[r2SCAN with a full core hole] a-InGaZnO4 (cooling rate 270 K/ps), O atom (of a hydroxyl; neighbours Ga at 2.00 Å (which has 4 O), Zn at 2.04 Å (4 O), Zn at 2.10 Å (4 O); H at 0.983 Å; 0.98 Å from the defect) at interstitial H (charge +1; as a hydroxyl; nearest metals Ga at 2.4 Å, Zn at 2.4 Å, Zn at 2.6 Å, Zn at 2.9 Å and Zn at 3.2 Å), spectrum broadened by 1 eV, photon energies calibrated using the experimental ZnO peak (remark: not checked against measurements; a learned potential made the glass): σ_abs at the only O K-edge peak = 1.66 Mb